Computed values

| formula | case | functional | remark | +1/-1 trap level above the valence band edge of 4H-SiC [eV] | EC − ε(+1/-1) of 4H-SiC [eV] | thermodynamic charge-state transition energy (+1/-1) measured from the valence band top of amorphous SiO2 [eV] | CTL (+1/-1) depth below the a-SiO2 CBM [eV] |
|---|---|---|---|---|---|---|---|
| H interstitial near SiO2 on polar-face 4H-SiC | 4.7 Å into the 4H-SiC from interface 2, the C face, (000-1), of 4H-SiC against SiO2, bonded to 1 C + 1 Si at charge +1, bonded to 3 Si at charge -1 | hybrid DFT (HSE06) | one site in one model; this method missed its lab check | 1.80 | 1.34 | 4.22 | 3.25 |